First-principles data

Calculations on Ti on Mo's site in free-standing monolayer MoS2 (2H) under 4% biaxial tension with rev-vdW-DF2 (remark: such values missed their lab check) yield a transition level ε(0/−1) measured from the VBM of 0.54 eV, a transition level ε(0/−1) measured down from the CBM of 0.37 eV, an ε(0/-1) − E_vac of -5.40 eV, a transition level ε(−1/−2) measured from the VBM of 1.41 eV, a transition level ε(−1/−2) measured down from the CBM of -0.50 eV and an ε(-1/-2) − E_vac of -4.53 eV. Calculations on interstitial Au in rhombohedral LaAlO3 (R-3c) with HSE06 (remark: a lower state may be missing; spin-orbit coupling matters here, and is left out; less sure for a partly filled d or f shell; r2SCAN misplaces the host's 4f levels; a charge may not be stable; the host's gap may be too narrow; this method missed its lab check) yield a transition level ε(+3/+2) measured from the VBM of 1.97 eV, a transition level ε(+3/+2) measured down from the CBM of 3.51 eV, a transition level ε(+2/+1) measured from the VBM of 2.09 eV and a transition level ε(+2/+1) measured down from the CBM of 3.39 eV. With DD-r2SCAN, we obtain for a Fe_Hf center in ordered Hf0.5Zr0.5O2 (Pc) (net magnetization 5 μB (q = +1), 6 μB (q = 0)) (remark: the same atoms are lower as another defect; the spin is unsure; the host itself traps this carrier about as well) a transition level ε(+1/0) measured from the VBM of 0.85 eV and a transition level ε(+1/0) measured down from the CBM of 5.48 eV. With r²SCAN, we obtain for a nearest-neighbor Al_Si–C_i pair in silicon (total spin moment of 0 μB in the +1 charge state and 1 μB in the 0 charge state, with a metastable structure in the 0 charge state) (remark: it has rearranged away from the named sites; the same atoms are lower as another defect; this method missed its lab check) a transition level ε(+1/0) measured from the VBM of 0.28 eV and a transition level ε(+1/0) measured down from the CBM of 0.50 eV. With DD-RSH-CAM, we obtain for interstitial Fe in cristobalite-like GeSe2 (I-42d) (remark: a lower state may be missing; less sure for a partly filled d or f shell; this method missed its lab check) a transition level ε(+2/0) measured from the VBM of 1.82 eV and a transition level ε(+2/0) measured down from the CBM of 1.03 eV. With DD-RSH-CAM, we obtain for a Pd_i center in tungsten(VI) oxide (P21/c) (remark: a lower state may be missing; less sure for a partly filled d or f shell; this method missed its lab check) a transition level ε(+4/+3) measured from the VBM of 1.71 eV and a transition level ε(+4/+3) measured down from the CBM of 2.15 eV. With DD-r2SCAN, we obtain for a nearest-neighbor Al_Si–S_O pair in quartz (silicon dioxide) (P3221) (minimum-energy configuration at every charge state) (remark: not checked against measurements) a transition level ε(0/−1) measured from the VBM of 4.75 eV, a pressure coefficient of ε(0/-1) − EV of 49 meV/GPa and a pressure coefficient of the energy separation from the (0/-1) level up to the CBM of 80 meV/GPa. With r²SCAN, we obtain for a nearest-neighbor Hf_Y–H_i pair in cubic yttria (minimum-energy configuration at every charge state) (remark: the pair may not be bound; its two charges lie on unlike sites or axes; not checked against measurements) a transition level ε(+2/0) measured from the VBM of 2.34 eV, a pressure coefficient of ε(+2/0) − EV of -6 meV/GPa and a pressure coefficient of the energy separation from the (+2/0) level up to the CBM of 33 meV/GPa. With DD-RSH-CAM, we obtain for Pt on Al's site in Ga3AlP4 (P-43m) (an ordered alloy) (remark: spin-orbit coupling matters here, and is left out; less sure for a partly filled d or f shell; a charge may not be stable) a transition level ε(−2/−3) measured from the VBM of 2.30 eV and a transition level ε(−2/−3) measured down from the CBM of 0.07 eV. Calculations on a Te_C center in boron carbide (Cm) (2a site, CN = 6 (B), d_avg = 1.74 Å) with r2SCAN with HSE06 band edges (remark: an unsure finite-size correction; the host's gap may be too narrow) yield a transition level ε(+2/0) measured from the VBM of 2.17 eV and a transition level ε(+2/0) measured down from the CBM of 1.63 eV. With HISS, we obtain for Li on Zn's site next to interstitial F in InGaZnO4 (P2/m) (with its cations ordered, net spin 3 μB at charge +1 and 2 μB at charge 0, in a metastable form at charge 0) (remark: the same atoms are lower as another defect; this method missed its lab check) a transition level ε(+1/0) measured from the VBM of 0.72 eV and a transition level ε(+1/0) measured down from the CBM of 3.32 eV. With HSE06, we obtain for a nearest-neighbor P_C–C_i pair in 4H-silicon carbide (at the h site of C, total magnetic moment 1 μ_B for q = 0 and 0 μ_B for q = -1) a transition level ε(0/−1) measured from the VBM of 2.31 eV and a transition level ε(0/−1) measured down from the CBM of 0.83 eV. Calculations on interstitial Fe in YAG (Y3Al5O12) (Ia-3d) with HSE06 (remark: a lower state may be missing; less sure for a partly filled d or f shell; a charge may not be stable; the carriers may be the host's own; the host's gap may be too narrow; this method missed its lab check) yield a transition level ε(+4/+3) measured from the VBM of 0.01 eV and a transition level ε(+4/+3) measured down from the CBM of 6.27 eV. With HSE06, we obtain for a Be_Ti center in ordered PbZr0.5Ti0.5O3 (R3m) (remark: the host's gap is unsure) a transition level ε(0/−2) measured from the VBM of 0.51 eV and a transition level ε(0/−2) measured down from the CBM of 3.41 eV. With DD-r2SCAN, we obtain for a Pb_Zn center in zinc(II) selenide (minimum-energy configuration at every charge state) (remark: not checked against measurements) a transition level ε(+2/+1) measured from the VBM of 0.51 eV, a pressure coefficient of ε(+2/+1) − EV of -1 meV/GPa and a pressure coefficient of the energy separation from the (+2/+1) level up to the CBM of 71 meV/GPa. With HSE06, we obtain for a nearest-neighbor Be_In–P_In pair in indium(III) phosphide (minimum-energy configuration at every charge state) a transition level ε(0/−1) measured from the VBM of 1.25 eV, a pressure coefficient of ε(0/-1) − EV of 19 meV/GPa and a pressure coefficient of the energy separation from the (0/-1) level up to the CBM of 70 meV/GPa.